First-principles data

Si(111):H, reaction H* + H* → H2(g) (recombinative desorption) at two neighbouring top atoms (Si-H and Si-H), A = 1.15 nm² per surface cell / RPBE//r²SCAN+rVV10 (remark: r2SCAN+rVV10 missed its lab check on barriers) / activation barrier: 2.26 eV / reverse barrier (from the adsorbed products): 0.11 eV / overall barrier (largest rise from any state to a later one, desorption included): 2.26 eV
H_O (one H on an O site) in amorphous In-Ga-Zn oxide with In:Ga:Zn = 4:1:1, charge +1, with H bonded to In at 1.87 Å, Zn at 2.18 Å, In at 2.30 Å, and 2.73 Å from the nearest O / r2SCAN (remark: a learned potential made the glass; this method's wavenumbers just missed their lab check) / highest harmonic wavenumber of H: 1292 cm-1 / Bader charge of H: -0.48 e
gaseous SiH3(SH)⁻, doublet, anion of: (sulfanyl)silane / ωB97X-D3(BJ) (remark: the ion is at best metastable) / shortest Si-H distance (center to ligand): 1.505 Å / longest Si-H distance (center to ligand): 1.565 Å / Si-S distance: 2.482 Å / smallest H-Si-H angle: 98 degrees / largest H-Si-H angle: 105 degrees / smallest H-Si-S angle: 90 degrees
adsorbed SiBrN(CH3)2 on Si-terminated NbSi2(10-12) / RPBE//rev-vdW-DF2 (remark: the same calculation in rev-vdW-DF2 missed its lab check) / formation energy (against CH4(g), NH3(g), SiH4(g), HBr(g) and H2(g)): 0.95 eV
fivefold-coordinated site on GaF3(01-12), reaction Ga* + 3 F* + 2 Si(CH3)3(OCH3)(g) → Ga vacancy + GaF(OCH3)2(g) + 2 SiF(CH3)3(g) at a top Ga atom (originally bonded to 5 F), surface area of 2.01 nm² per cell / ωB97M-V//r²SCAN+rVV10 (remark: r2SCAN+rVV10 missed its lab check on which materials etch) / overall reaction energy per atom removed: 3.98 eV
oxygen vacancy in 3:1:1 amorphous In-Ga-Zn oxide (In:Ga:Zn cation ratio), 168-atom supercell, sample 8 / HSE06 (relaxed in HSE06) + transition-state theory with r²SCAN prefactors (remark: a learned potential made the glass; not checked against measurements) / log10 of the defect's diffusivity in cm²/s (charge +2, at 100 °C): -23.0 / log10 of the defect's diffusivity in cm²/s (charge +2, at 200 °C): -18.5 / log10 of the defect's diffusivity in cm²/s (charge +2, at 300 °C): -15.7 / log10 of the defect's diffusivity in cm²/s (charge +2, at 400 °C): -13.7
amorphous In-Zn oxide (In:Zn = 1:3), Zn atom (bonded to 4 O at 1.93 to 2.06 Å), defect-free, quenched sample 3 / LAK on r²SCAN geometries (remark: such values missed their lab check; a learned potential made the glass) / quadrupole coupling C_Q of ⁶⁷Zn: -13.9 MHz
InGaZnO4 (amorphous), Ga atom (bonded to 4 O; 3.74 Å from the defect) at an O vacancy (charge 0; the missing O was bonded to 3 In and 1 Zn; nearest metals In at 1.7 Å, Zn at 1.7 Å, In at 2.3 Å, In at 2.6 Å and Ga at 3.6 Å) / r2SCAN (remark: not checked against measurements; a learned potential made the glass; with the core hole its sign may differ) / initial-state Ga 1s binding-energy shift (relative to its element's mean in the defect-free film): 0.35 eV / initial-state Ga 1s binding-energy shift (relative to the same atom without the defect): -0.03 eV
aqueous deprotonation step [WO3(OH)]⁻ → [WO4]²⁻ + H⁺ / DLPNO-CCSD(T)/CBS//B3LYP-D4 plus ωB97M-V/SMD solvation with no outer waters and a literature proton hydration energy (remark: the same calculation in ωB97M-V/SMD missed its lab check; the method's mean absolute error on like measurements is 4.4 log units) / pKa at 25 °C: 11.0
Si–O bond cleavage in SiF3-OSi(OH)3 (a cluster model of SiO2) by HF2⁻ in aqueous solution, extra explicit waters: 3, etchant: 1 M, mechanism: associative / ωB97M-V/SMD//B3LYP-D4 (remark: this method missed its lab check) / gas-phase electronic part of the Gibbs energy barrier at 25 °C: 59.2 kJ/mol / continuum solvation part of the Gibbs energy barrier at 25 °C: -41.5 kJ/mol / zero-point part of the Gibbs energy barrier at 25 °C: 1.3 kJ/mol / thermal enthalpy part of the Gibbs energy barrier at 25 °C: -1.8 kJ/mol / entropic (-TΔS) part of the Gibbs energy barrier at 25 °C: 6.5 kJ/mol
adsorbed HCl on Al-terminated Al3Ti(110) / rev-vdW-DF2 (remark: this method missed its lab check on binding energies) / harmonic free energy of adsorption at 10 Pa (200 °C): 0.67 eV / harmonic free energy of adsorption at 10 Pa (300 °C): 0.86 eV / harmonic free energy of adsorption at 10 Pa (400 °C): 1.04 eV
the reaction SiCl2F* → SiCl2* + F* on Si-terminated TaSi2(10-12) / harmonic transition-state theory on RPBE//rev-vdW-DF2 (remark: the saddle has no imaginary mode on a rigid slab; a lower minimum than the products' lies just after the saddle) / log10 of the backward rate constant in s⁻¹ (300 °C, per site at unit coverages): 11.5
F + Na system (two neutral atoms in free space), lowest-lying state found, measured from the free-atom dissociation limit / scalar-relativistic LDA (remark: not checked against measurements) / interaction energy (1.4 Å apart): -1.670 eV / interaction energy (1.5 Å apart): -3.565 eV
the gas-phase dissociation CH2=CMeCOOMe → CH3OC(O)CCH2 + CH3, parent molecule: methyl methacrylate / ωB97M-V//ωB97X-D3(BJ) (remark: not checked against measurements) / bond dissociation energy at 0 K: 4.36 eV
cubic intermetallic AgCd (#221) / LAK (remark: not checked against measurements; the lattice has imaginary phonons at 295 K in one or more functionals) / ballistic conductance per area (across the (001) plane): 0.822 ×10¹⁵ S/m² / ballistic conductance per area (across the (110) plane): 0.801 ×10¹⁵ S/m² / ballistic conductance per area (across the (111) plane): 0.851 ×10¹⁵ S/m² / ballistic conductance per area (mean over all planes): 0.822 ×10¹⁵ S/m²
Ru(tmm)(CO)2* → Ru(CO)2* + tmm* on the Ru(10-15) surface, tmm: trimethylenemethane / harmonic transition-state theory on RPBE//rev-vdW-DF2 (remark: the saddle is mainly another motion than the bond's breaking) / log10 of the forward rate constant in s⁻¹ (200 °C): 10.2 / log10 of the forward rate constant in s⁻¹ (300 °C): 10.7 / log10 of the forward rate constant in s⁻¹ (400 °C): 11.0 / log10 of the backward rate constant in s⁻¹ (300 °C, per site at unit coverages): 6.2